Nb$_{5}$B$_{6}$ [Cmmm], axes labelled so that a is shorter than b
functional: r2SCAN with spin–orbit coupling + Boltzmann transport
remark: the same calculation in r2SCAN missed its lab check
ρ$_{ph}$ along the a axis at 295 K: 11.1 uOhm cm
electron-phonon resistivity at 295 K along [010]: 12.3 uOhm cm
ρ$_{c}$(295 K), phonon-limited: 14.1 uOhm cm
average electrical resistivity over crystal directions at 295 K, phonon scattering only: 12.4 uOhm cm

HfAu3 [Pmmn], with the a axis shorter than b
functional: PBEsol + Boltzmann transport
remark: the same calculation in r2SCAN missed its lab check
ρ$_{ph}$ along the a axis at 295 K: 19.9 uOhm cm
electron-phonon resistivity at 295 K along [010]: 13.3 uOhm cm
ρ$_{c}$(295 K), phonon-limited: 32.8 uOhm cm
average electrical resistivity over crystal directions at 295 K, phonon scattering only: 19.2 uOhm cm

α-WB
functional: PBEsol + Boltzmann transport
remark: the same calculation in r2SCAN missed its lab check
ρ$_{ph}$ along the a axis at 295 K: 13.7 uOhm cm
ρ$_{c}$(295 K), phonon-limited: 18.7 uOhm cm
average electrical resistivity over crystal directions at 295 K, phonon scattering only: 15.1 uOhm cm